We ran r2SCAN+rVV10, harmonic on Li3Zn2Sn4 (space group No. 194) and found that its RMS displacement of Zn along one axis at 298 K (r2SCAN) is 0.110 Å.
When Y3Au4Zn2 (space group Amm2) is calculated with r2SCAN+rVV10, harmonic, the RMS displacement of Zn along one axis at 298 K (r2SCAN) is 0.106 Å.
We ran r2SCAN+rVV10, harmonic on MgZnTe2 (space group Pmn21) and found that its RMS displacement of Zn along one axis at 298 K (r2SCAN) is 0.132 Å.
We ran r2SCAN+rVV10, harmonic on Ac3Zn2Si4 (space group C2/m) and found that its RMS displacement of Zn along one axis at 298 K (r2SCAN) is 0.09 Å.